Computed values

crystal, symmetry, case, experimental value, theory, remark, mean electron mass [m_e]
Sc3Ga2Al3N8, Pm, -, -, GGA-PBEsol, -, 0.30
ordered PbZr0.5Ti0.5O3, "Amm2, no. 38", "ε_[010] = +1%, uniaxial", -, LDA, -, 0.31
HfWO5, Pmc21, -, -, GGA-PBEsol, doubtful, 0.96
NaLuTi2O6, "Amm2, no. 38", -, -, AM05, doubtful, 1.88
Mg2Ga2O5, P21/m, -, -, r²SCAN, -, 0.35
ordered In0.25Ga0.375Al0.375N, "Pm, no. 6", -, -, GGA-PBEsol, -, 0.18
LuYO3, P3m1, -, -, GGA-PBEsol, -, 0.80
AlB2N3, "Cmc21, no. 36", pressurized to 12 GPa, -, GLLB-SC, -, 0.88
cubic perovskite calcium hafnate, "Pm-3m, no. 221", pressurized to 6 GPa, -, r²SCAN, -, 0.50
InS, Pnnm, -, electron mass = 0.4 m_e (orthorhombic), GGA-PBE, -, 0.41
cassiterite (tin dioxide), -, -, electron mass = 0.3 m_e (density-of-states), WC, -, 0.18
baddeleyite (zirconium dioxide), -, (001) plane strained biaxially by -3%, -, LDA, -, 1.89
orthorhombic tridymite (silica), "C2221, no. 20", "under uniaxial strain of +4.5% in the [010] direction, other dimensions fixed", "SiO2 (amorphous): electron mass = 0.5 m_e (film, tunnelling effective mass, thermally grown thin oxide, Fowler-Nordheim tunnelling)", PBE+D4, -, 3.40
Sc2Al3B3N8, "Pm, no. 6", -, -, r²SCAN, doubtful, 1.45
HfZr2TiO8, C222, +1% biaxial strain in the (001) plane, -, LAK, -, 1.03
NaY2FeO6, "R-3, no. 148", "under uniaxial strain of +3% in the [0001] direction, other dimensions fixed", -, r²SCAN, -, 2.03